Simulation summary

Nb8Mn5Fe3 in #221 | BLYP | theoretical Eg 0.00 eV
InAu2SnBi in C2/m, (010) surface, 6.7 Å film | HSE06 | theoretical Eg 0.00 eV
(100)-oriented Rh2InSn surface in #139, 6.5 Å film | SCAN+rVV10 | theoretical Eg 0.00 eV
Cs4H3Br in Pmmm | HSEsol | theoretical Eg 3.37 eV
Co2CuSn4 in R-3m, (0001) surface, 8.7 Å film | HSE06 | theoretical Eg 0.00 eV
(001)-oriented Ag2Cu3Al surface in #10, 13.1 Å film | LDA | theoretical Eg 0.00 eV
Mn3Ga2Al2 in C2/m, (100) surface, 12.1 Å film | r2SCAN | theoretical Eg 0.00 eV
Cd4ZnSe2Te3 in R3m, (11-20) surface, 6.6 Å film | AM05 | theoretical Eg 1.70 eV
indium sesquitelluride (In2Te3) in #167, (0001) slab, 10.0 Å film | HSE03 | theoretical Eg 0.53 eV; vs lab value: bulk In2Te3 (α, F-43m): band gap = 1.2 eV (0 K)
MoGeO2 in R-3m | BLYP | theoretical Eg 0.00 eV
La2AgCu, thin (110)-oriented layer, about 8 Å thick, with Au for the outermost Ag | HSE06 | theoretical Eg 0.00 eV
Nb3S4 in #164, nanosheet, 2 layers | HSE03 | theoretical Eg 0.00 eV; vs lab value: bulk Nb3S4 (P63/m): band gap = 0 eV (a metal, no gap)